Simulation summary

Calculations on VB2O4 in Pbcn with r²SCAN+U yield a heat of formation of -2.4 eV per atom.
With r²SCAN+U, we obtain for Y3VO6 in Cmc2_1 a heat of formation of -3.6 eV per atom.
With vdW-DF-cx, we obtain for ordered Sb2Te1.5Se1.5 in Cm a heat of formation of -0.2 eV per atom.
With DFT (r2SCAN), we obtain for α-PbO2-type GeO2 in Pbcn a heat of formation of -1.8 eV per atom. In the lab, GeO2 (phase not stated) shows a formation enthalpy of -538 kJ/mol, or -1.86 eV/atom (298 K).